Simulation summary

r²SCAN+rVV10 run on orthorhombic Lu2CaO4 [#63], silver substitutional on calcium, sublattice concentration 1/4 finished: total spin magnetic moment of the cell = 1 Bohr magnetons, highest spin moment of any atom = 0.355 Bohr magnetons
PBEsol run on alpha-NbO2 [#88], neutral vacant oxygen site (site 2 of 4), supercell of 48 atoms, under oxygen-rich conditions (remark: doubtful: the cell isn't fully relaxed) finished: ΔEf = 5.8 eV
PBEsol run on Ca5Mg [P-6m2], (11-20) surface, 3.8 Å film finished: surface energy γ = 0.5 J m⁻²
optPBE-vdW run on hexagonal Ga2CoHf6 [#189], molybdenum substitutional on hafnium (13-fold site), x_Mo = 8.33% finished: electronic DOS in a window of about ±0.4 eV centered on the Fermi energy = 0.906 states/eV per atom
r2SCAN run on tetragonal Sr4GeS5 [#79], lanthanum substitutional on strontium, sublattice concentration 1/16 finished: ⟨dNN⟩ (dopant site, 6-fold coordination) = 2.932 Å
r2SCAN run on orthorhombic Zn2CdMg2Se5 [#44], antimony substitutional on selenium (next to 3 Mg and 1 Zn), x_Sb = 10% finished: computed max. energy gap near EF = 0.650 eV, computed highest occupied to lowest unoccupied eigenvalue gap = 0.055 eV
r2SCAN run on (100) tetragonal Ag3Ti2 surface [#129], 10.0 Å thin film finished: electronic DOS in a window of about ±0.2 eV centered on the Fermi energy = 0.715 states/eV per atom, near-EF spin polarization = 10.41 %, highest spin moment of any atom = 1.562 Bohr magnetons
HSE06 run on Mg3N2 [R-3c], (11-20) surface, 8.1 Å film finished: conduction band minimum below the vacuum level = 2.0 eV
PET-OMat-S (machine-learned potential) run on Ru6CoRhAl8 [Cmmm] finished: formation enthalpy = -0.7 eV atom⁻¹
r²SCAN+D3(BJ) run on (100) tetragonal LiNa2PSe4 surface [#82], 7.1 Å thin film finished: conduction band minimum below the vacuum level = 3.7 eV
PET-OMat-S (machine-learned potential) run on (100) tetragonal Cu3Rh surface [#139], 7.3 Å thin film finished: surface energy γ = 1.7 J m⁻²
r²SCAN+D3(BJ) run on trigonal Al3Ga5Se7S [#156], phosphorus substitutional on selenium (site 3 of 7), x_P = 3.57% finished: total spin magnetic moment of the cell = 1 Bohr magnetons, highest spin moment of any atom = 0.286 Bohr magnetons
optPBE-vdW run on (001) tetragonal Hf5C4N surface [#87], 9.2 Å thin film (remark: doubtful: it includes the strain energy of another functional's geometry) finished: surface energy γ = 1.9 J m⁻²
EAM (force field) run on (110) orthorhombic PtTa surface [#63], 10.8 Å thin film finished: surface energy γ = 2.1 J m⁻²
SevenNet-l3i5 (machine-learned potential) run on rhombohedral Mo3As2P [#155] finished: cell volume per atom = 16 Å³ per atom
SCAN run on WMoS2Te2 [P21/m], Sb substituting for Mo, 1 in 4 finished: electronic DOS in a window of about ±0.4 eV centered on the Fermi energy = 0.347 states/eV per atom